DFT results

HSE06 hybrid DFT predicts that Ga_{Ge} (site 2 of 8) in Ge8S3SeTe4 (P1) (sublattice concentration 1/16) has a calculated largest energy gap near the Fermi level of 0.291 eV and a calculated HOMO-LUMO gap of 0.000 eV.

HSE06 hybrid DFT gives a (110)-oriented surface of Fe4Pt3Ni (P4/mmm) (d_slab = 3.8 Å) (remark: doubtful: the cells may be in different spin or electronic states, so their differences needn't come from the stated change) a work function φ of 4.77 eV.

rev-vdW-DF2 predicts that Nb2Pt3 (Immm) (remark: doubtful: it includes the strain energy of another functional's geometry) has a formation energy from the elements of -0.68 eV atom⁻¹.

AM05 gives Sn_{i}^{×} in ZnSnSi2O7 (C2/c) (44-atom simulation cell, with respect to the elemental phases) (remark: doubtful: it includes the strain energy of another functional's geometry) a defect formation energy of 4.02 eV.